formula	space group	method	density [g/cm³]	mean distance to the nearest neighbour [Å]	lattice constant a [Å]	mean distance from the Pt site to its 12 nearest neighbours [Å]	lab value
L12 Pt$_{3}$Zr	Pm$\bar{3}$m	DFT (PBEsol)	17.59	2.826	3.997	2.826	a = 3.99 Å